Simulation summary

compound  space group  case  method  remark  result
reaction Al(CH3)(Cp)* → Al(CH3)* + (Cp)* on Al/Cu-terminated η2-CuAl(001) (axes b < c < a)  -  -  rev-vdW-DF2  this method puts whole depositions too far uphill  ΔE_rxn (species adsorbed separately) -0.33 eV
gas-phase protonolysis TS for MoCl₄ + PH₃ → Mo(PH₂)Cl₃ + HCl  -  on the triplet surface  ωB97X-D3(BJ)  -  breaking molybdenum–chlorine bond distance 2.62 Å; Mo-Cl Mayer bond order (breaking bond) 0.53; breaking hydrogen–phosphorus bond distance 1.70 Å; H-P Mayer bond order (breaking bond) 0.45; length of the developing molybdenum–phosphorus bond 2.44 Å; Mayer bond order of the forming Mo-P bond 0.96
MgZn7Se8  F-43m  C on Zn's site, an ordered alloy, on the 24g site with 4 Se neighbours at a mean 2.46 Å, with the pure elements as reservoirs  HSE06  not checked against measurements  midgap formation energy 6.76 eV; q minimizing the formation energy E_f(q) at EF = Eg/2 above the VBM 1 e; formation energy at the VBM for charge state +2 4.65 eV; formation energy at the VBM for charge state +1 5.51 eV; formation energy at the VBM for charge state 0 7.07 eV; formation energy at the VBM for charge state -1 8.92 eV
amorphous In-Ga-Zn oxide (In:Ga:Zn = 3:2:1)  -  Zn atom (bonded to 4 O; to 5 O without the defect; 2.44 Å from the defect) at an O vacancy (charge +2; the missing O was bonded to 1 In, 2 Ga and 1 Zn; nearest metals In at 2.3 Å, Zn at 2.4 Å, Ga at 2.6 Å, Ga at 2.7 Å and Ga at 3.1 Å)  HSE06 on r2SCAN geometries  such values missed their lab check; a learned potential made the glass  C_Q(⁶⁷Zn) -24.0 MHz
indium gallium oxide (amorphous, 2 In per 1 Ga)  -  O atom (bonded to 3 In and 1 Ga; 3.62 Å from the defect) at interstitial H (charge +1; as a hydroxyl; nearest metals In at 2.4 Å, In at 2.4 Å, In at 2.7 Å, Ga at 2.7 Å and Ga at 2.9 Å)  r2SCAN  such values missed their lab check; a learned potential made the glass  ¹⁷O quadrupolar coupling constant C_Q -3.37 MHz; EFG asymmetry parameter η 0.35
bare GaN(10-10)  -  ordered monolayer of the phosphonic acid C6H2F5O3P (R-PO(OH)2 → RPO3H* + H*, R = pentafluorophenyl, H* on a surface anion), 2.43 molecules per nm², 2 per cell  rev-vdW-DF2  protons moved, so the layer isn't quite the equation's product  average number of bonds to the surface 2 per molecule; average O–Ga bond length (molecule–surface) 1.86 Å
alpha-Al2O3  R-3c  Ca on Al's site next to Hf on Al's site, charge -1, spin 1/2, about C3 symmetry, nucleus: O with 4 Al at 1.86 to 1.98 Å, 3.41 Å from the atom with the most spin, mean of 3 alike  r2SCAN on HSE06 geometries  -  eQV_zz/h at the ¹⁷O nucleus 2.16 MHz; net spin within the atom's Voronoi cell 0.017 electrons
Mo(PF₃)₆ adsorbed on Si-terminated tetragonal MoSi₂(112) precovered with 1.8 PF₃ per nm²  -  A = 1.65 nm²  rev-vdW-DF2  this method missed its lab check on clean surfaces; the layer rearranges into a lower form than its reference  surface binding energy of the adsorbate, Eb (negative if bound) -0.66 eV; ΔΔE_ads vs. clean surface (positive = weaker binding) -0.14 eV
Al  Fm3̄m  substitutional S solute on the Al site at a coherent (111) twin boundary  r2SCAN (VASP)  -  net atomic charge of S from Bader analysis, site nearest the fault plane -1.8 e; minimum S–Al separation for the site nearest the fault plane 2.330 Å; distance of the S atom from its nominal position when occupying the site nearest the fault plane 0.87 Å; Bader charge on S in the bulk-like region far from the fault -1.8 e; shortest nearest-neighbour distance d(S–Al) at a site remote from the fault 2.323 Å; off-center displacement of S far from the fault 0.72 Å
RuCl(CO)₃ adsorbate on the Al/Ru-terminated RuAl(110) facet  -  -  rev-vdW-DF2  -  minimum adsorbate–surface Ru–Al distance 2.53 Å; shortest adsorbate-surface Ru-Ru bond length 2.71 Å; minimum adsorbate–surface C–Ru distance 1.97 Å; minimum adsorbate–surface C–Al distance 2.29 Å; minimum adsorbate–surface O–Ru distance 2.28 Å; minimum adsorbate–surface Cl–Ru distance 2.50 Å
amorphous-phase Ga₂O₃  -  O atom (neighbours Ga at 1.81 Å (which has 4 O), Ga at 1.91 Å (6 O), Ga at 1.95 Å (5 O)), pristine structure from quench run 5  HSE06 ΔSCF on r2SCAN geometries  not checked against measurements; a learned potential made the glass  EB(O 1s) − ⟨EB(O 1s, defect-free film)⟩ -0.15 eV
wurtzite ZnO:Na (8.33% of cation sites) with compensating O vacancies (4.17% of O sites)  -  zero stress, one Zn₄₄Na₄O₄₆ SQS supercell, coherent switching path through the planar layered-hexagonal structure  HSE06 on r2SCAN+rVV10 geometries  -  theoretical band gap (at the transition state) 2.2 eV
monoclinic HfO₂(001) hydroxylated to 7.6 bridged OH groups/nm²  -  Zr atom (in C9H17N2Zr; bonded to H, 2 N and 6 C, and to 3 O of the surface) of the adsorbed product of the step O-H* + ZrCp(NMe2)3 → O-Zr(C5H5)(NMe2)2* + HNMe2, areal coverage of 0.95 per square nanometer  r2SCAN ΔSCF on r2SCAN+rVV10 geometries  its lab check passed, but had no case like this; its calibration, in a metal, may not carry over; the product may have lower forms; less sure for a transition metal in a compound  Zr 3d5/2 binding energy (referenced to the vacuum level of the adsorbate-free surface, calibrated to one measured line) 186.48 eV
the reaction SiFN(CH3)2* → SiN(CH3)2* + F* on Co/Si-terminated CoSi2(110)  -  -  harmonic transition-state theory on RPBE//rev-vdW-DF2  -  lg(k_rev/s⁻¹) at 300 °C, site-normalised, unit coverages 4.6
Y at the (101̄1)[12̄10] symmetric tilt grain boundary of hcp Ru  -  1 solute atom per 0.66 nm²  r2SCAN  only its sign was checked against measurements  effect of solute on work of separation, per solute atom, Rice-Wang (positive = cohesion-enhancing, negative = embrittling), ground-state solute site on either fracture surface -2.87 eV; ΔW_sep (solute at its lowest-energy fracture-surface site) -0.70 J/m2
unsupported (111) thin film of brookite-phase TiO₂ with 6 cation layers  -  hkl relative to a 9.2 Å × 5.4 Å × 5.1 Å cell, unpassivated  r2SCAN+rVV10  not checked against measurements  diagonal component of the surface stress tensor along the 7.47 Å cell edge (tension positive) 0.76 N/m; tension-positive surface stress at right angles to the cell's 7.47 Å side -0.33 N/m; unsigned shear surface stress along the cell's 7.47 Å side 0.21 N/m
HfO₂, tetragonal, S.G. P42/nmc, cation sites 6.25% Sr and 6.25% W  -  no applied stress, one SQS realization with cell contents Hf₂₈Sr₂W₂O₆₄  LDA  the same calculation in r2SCAN+rVV10 missed its lab check; the tetragonal cell is distorted, and is tetragonal only on average  relative energy with respect to the ferroelectric Pca2_1 phase 5.7 meV per formula unit
CoCp2 adsorbed on Co/Si-terminated CoSi(100) precovered with 2.6 N(CH3)2 per nm²  -  A = 1.56 nm²  rev-vdW-DF2  -  total net Bader charge summed over the adsorbate atoms 0.10 e; adsorbate-induced work function change -0.48 eV; maximum harmonic vibrational wavenumber of the adsorbate 3152 cm⁻¹
amorphous InGaZnO₄ generated with a cooling rate of 270 K/ps  -  O atom (neighbours Zn at 1.94 Å (which has 4 O), Ga at 1.95 Å (5 O), In at 2.15 Å (6 O), In at 2.24 Å (6 O)), melt-quench model no. 3, without defects, 1 eV smearing, energy calibration from the experimental ZnO peak position  r2SCAN with half a core hole  not checked against measurements; a learned potential made the glass  cross section at the 1st of 3 maxima in the O K-edge NEXAFS spectrum 0.85 Mb; cross section at the 2nd of 3 maxima in the O K-edge NEXAFS 1.05 Mb; σ_peak (O K-edge XAS, peak 3 of 3) 0.91 Mb
α-cristobalite SiO₂(101) with 4.9 single silanols per nm²  -  one impact of a neutral 50 eV Ar atom, incident at 0° to the surface normal, trajectory 0.60 Å from H (height 0.1 Å above the top) and 1.31 Å from O (depth 0.3 Å below the top), 0 K slab, snapshot at peak projectile force  PBEsol on r2SCAN geometries  not checked against measurements; one trajectory, not a mean  E_pot − E_pot(slab at rest, projectile at ∞) 25.23 eV
vitreous CaMgSi₂O₆  -  one N2 molecule, at one cell's bottleneck, in a ring of 2 Ca, 1 Mg, 4 Si and 7 O atoms, centred 2.17 Å from the nearest atom of the undisturbed glass, closest contact N to O 2.43 Å  r2SCAN+rVV10  not checked against measurements; a learned potential made the glass; bonds of the glass change  activation energy for permeation, from the gas phase to the top of the easiest path through the glass 1.64 eV; diffusion barrier (highest point on the lowest-barrier path through the glass, relative to the lowest-energy site) 2.03 eV; ΔE_ZPE for the barrier to permeation 0.06 eV
zinc-blende CdTe  F4̄3m  H_Te, at the chemical-potential limit giving the lowest formation energy, Δμ(H) = -0.71 eV, Δμ(Te) = -1.03 eV (elemental references)  r2SCAN+rVV10 with HSE06 band edges  not checked against measurements  formation energy at the VBM for charge state +1 1.40 eV; formation energy at the VBM for charge state -1 3.83 eV; formation energy at the VBM for charge state -2 5.92 eV; midgap formation energy 2.19 eV
the gas-phase ligand exchange Rh(CH2CHCH2)(CO)2 + SiCl(CH3)3 → RhCl(CO)2 + Si(CH2CHCH2)(CH3)3  -  -  r2SCAN-D4//ωB97X-D3(BJ)  not checked against measurements  singlet TS enthalpy at 298 K with respect to the isolated reactants (step 1 of 2) 99.0 kJ mol⁻¹
a-In-Ga-Zn-O (In:Ga:Zn = 1:4:1) containing an F_i defect  -  site where it relaxes to a fluoride ion in charge state -1, F coordinated to two Ga atoms at 1.84 and 2.19 Å, EF at the CBM, relative to ½F₂  r2SCAN  a learned potential made the glass; not checked against measurements; one site in one model; includes a lasting rearrangement of the glass  E_f (q = -1) -3.42 eV
gaseous Co(NMe2)2  -  name: bis(dimethylamido)cobalt  G0W0@ωB97X-D3(BJ)//ωB97X-D3(BJ)  not checked against measurements  ionisation energy of occupied level 25, counted from the highest, degenerate levels grouped 15.8 eV; ionisation energy of occupied level 26, counted from the highest, degenerate levels grouped 19.7 eV; ionisation energy of occupied level 27, counted from the highest, degenerate levels grouped 22.5 eV; ionisation energy of occupied level 28, counted from the highest, degenerate levels grouped 26.9 eV
hydrolytic cleavage of the Si–O bond in aqueous Si(OH)₃-OH  -  associative mechanism, in pure water, 4 extra water molecules treated explicitly  ωB97M-V/SMD//B3LYP-D4  this method missed its lab check; the change with temperature is unreliable  Gibbs free energy of activation ΔG‡ at 80 °C for the greatest climb from the reactants or any previously reached minimum 100.0 kJ mol⁻¹; log10 of the pseudo-first-order Eyring rate constant per bond in s⁻¹ at 80 °C in pure water -1.9; Gibbs free energy of activation ΔG‡ at 160 °C for the greatest climb from the reactants or any previously reached minimum 117.9 kJ mol⁻¹; log10 of the pseudo-first-order Eyring rate constant per bond in s⁻¹ at 160 °C in pure water -1.3
AlHBr* → AlH* + Br* over the clean Al-terminated D023-ZrAl₃(110) surface  -  -  RPBE//rev-vdW-DF2  -  ETS − EIS, with the adsorbed reactant as initial state 0.23 eV
amorphous Ga-Zn oxide (Ga:Zn = 5:1)  -  O atom (bonded to 2 Ga and 2 Zn; to 3 Ga without the defect; 2.52 Å from the defect) at an O vacancy (charge +2; the missing O was bonded to 2 Ga and 1 Zn; nearest metals Zn at 2.2 Å, Ga at 2.4 Å, Ga at 2.9 Å, Zn at 3.3 Å and Ga at 3.3 Å)  r2SCAN  such values missed their lab check; a learned potential made the glass; includes a lasting rearrangement of the glass  ¹⁷O quadrupolar coupling constant C_Q 4.31 MHz; EFG asymmetry parameter η 0.27
cubic BN  F-43m  boron-site zinc, net spin 1 μB at charge 0 and 0 μB at charge -1  HSE06  such energies were too low in their lab check  vertical emission energy for radiative capture of an electron by the defect in charge state 0 4.53 eV; optical ionization energy (vertical) for electron detrapping from charge -1 5.27 eV; classical (Franck-Condon) emission energy for radiative hole capture at charge -1 0.52 eV; vertical optical ionization energy, hole to the valence band, initial charge state 0 1.26 eV
zircon (ZrSiO₄)  -  Niᵢ  HSE06  a lower state may be missing; less sure for a partly filled d or f shell; the host's gap may be too narrow; this method missed its lab check  trap level Et − Ev (+2/+3) 0.31 eV; trap depth Ec − Et (+2/+3) 6.15 eV; trap level Et − Ev (+1/+2) 3.42 eV; trap depth Ec − Et (+1/+2) 3.04 eV; trap level Et − Ev (0/+1) 5.07 eV; donor ionization energy (0/+1) 1.39 eV
hexagonal La₂O₃  P3̄m1  Ni_La, spin state with total moment 6 μB for defect charge +3 and 5 μB for defect charge +2  r2SCAN  the same atoms are lower as another defect; the spin is unsure; one charge would lose its carrier to a band; the host itself traps this carrier about as well; this method missed its lab check  trap level Et − Ev (+2/+3) -0.10 eV; trap depth Ec − Et (+2/+3) 4.32 eV
nitrogen on the oxygen site near the interface of a-Al₂O₃ on a-InGaZnO₄  -  at a depth of 0.4 Å in amorphous Al₂O₃ from interface 2, with 2 Al and 2 In nearest neighbors  HSE06  one site in one model  net magnetic moment (spin only) in charge state +2 1 μ_B; minimum bond length at the N atom (N–O bond), charge state +2 1.325 Å; atomic charge of N in the intrinsic atomic orbital basis, charge state +2 -0.36 e; highest Hirshfeld atomic spin density, on N, q = +2 0.54 μ_B